Computed values

PBE+U run on copper chromium vanadium oxide CuCrV3O10 [C2/m] finished: unit-cell parameter a = 20.54 Å, length of lattice vector b = 3.629 Å, c-axis lattice parameter = 10.04 Å, β (conventional cell) = 95.40 degrees
DFT-PBE run on hafnium niobium titanium oxide HfNbTi2O8 [Pmmm], (100)-plane biaxial strain: -1% finished: average volume per atom = 11.5 Å³/atom
MACE-MPA-0 (machine-learned potential) run on In2GaN3 [P3m1] finished: average volume per atom = 14.7 Å³/atom
DFT (LDA) run on alpha-Fe, uniaxial strain ε = +0.75% along [110] (remark: doubtful) finished: E_strain = 0.458 meV/atom
DFT-HSE06 run on BaSnCO [P3m1], with the lattice vectors of PbSnCO finished: computed band gap = 1.53 eV
DFT-r2SCAN run on TiNb2CN2 [P3m1] finished: unit-cell parameter a = 3.083 Å, c-axis lattice parameter = 7.683 Å, density = 7.185 g/cm³, average distance from each atom to its closest neighbor = 2.178 Å, shortest center-to-vertex distance in the Nb coordination polyhedron = 2.194 Å, longest center-to-vertex distance in the Nb coordination polyhedron = 2.233 Å
DFT-HSE06 run on ordered Sn0.5Si0.5O2 [P-6m2] finished: computed direct band gap = 4.432 eV
DFT-r2SCAN run on ordered Mg0.75Zn0.25Te [Cmmm], +3% [001] uniaxial strain, lateral dimensions fixed finished: E_strain = 5.845 meV/atom, uniaxial stress σ (positive in tension) = 2.353 GPa
DFT-PBE run on intermetallic ScFe3Mn3Sn6 [P6mm], (0001)-plane biaxial strain: -0.75% (remark: doubtful: the average over energy may be far from the value at the Fermi level itself, and can even change the other way) finished: density of states N(E) averaged over approximately E_F ± 0.4 eV = 0.690 states/eV per atom
PBE+D3(BJ) run on CdZnS2 [Pm] finished: m_e* = 0.15 mₑ
DFT-HSE06 run on MgNiCl4, sheet finished: computed band gap = 4.42 eV
DFT-r2SCAN run on ordered AlAs0.75Sb0.25 [R3m], under 4 GPa finished: hole effective mass m_h* harmonically averaged over directions = 0.285 mₑ